DFT results

compound, space group, case, method, remark, result
TiNbAlC, P-3m1, "uniaxial [1-100] strain of +2.4%, laterally clamped", DFT (LDA), -, "energy relative to the unstrained cell 7.891 meV/atom; uniaxial stress, positive in tension 7.716 GPa"
SnSSe, -, "free-standing 2D crystal, uniaxial ε = +2.4% along the shortest lattice translation", GLLB-SC, -, mean electron mass 0.37 electron masses
cubic cesium hexabromostannate(IV), -, -, DFT-PBEsol, -, lowest optical phonon at the zone centre (negative if imaginary) 30.24 cm⁻¹; birefringence (extraordinary less ordinary index) 0.000
Mn6GaCuN2, Fm-3m, -, PET-OMat-S (machine-learned potential), without LO-TO splitting, top optical phonon 617 cm⁻¹